Calculated properties

We ran DFT-r2SCAN on NbAl2 (Cmmm) and found that its real part ε1 of the complex permittivity for 633 nm light is 1.3 and its ε2 at 633 nm is 17. We ran DFT-r2SCAN on rhombohedral BaRh₁₂B₆ (R-3m, rhombohedral) and found that its real part ε1 of the complex permittivity for 633 nm light is -3.9 and its ε2 at 633 nm is 22. We ran r2SCAN+rVV10 on trigonal HfTeS (P3m1, trigonal) and found that its real part ε1 of the complex permittivity for 633 nm light is -1.9 and its ε2 at 633 nm is 15. We ran DFT-r2SCAN on hexagonal CaLaPt₈Ga₂ (P6/mmm, hexagonal) and found that its real part ε1 of the complex permittivity for 633 nm light is -6.9 and its ε2 at 633 nm is 21. When hexagonal ScAgGe (P-62m, hexagonal) is calculated with DFT-r2SCAN, the real part ε1 of the complex permittivity for 633 nm light is 9.4 and the ε2 at 633 nm is 20. We ran DFT-r2SCAN on orthorhombic TiPtSi (Pnma, orthorhombic) and found that its real part ε1 of the complex permittivity for 633 nm light is 3.4 and its ε2 at 633 nm is 23. When YAu2Zn2Ga (P-3m1) is calculated with DFT-r2SCAN, the real part ε1 of the complex permittivity for 633 nm light is -14 and the ε2 at 633 nm is 21. We ran DFT-r2SCAN on cubic Pd₇As (Fm-3m, cubic) and found that its real part ε1 of the complex permittivity for 633 nm light is -12 and its ε2 at 633 nm is 28.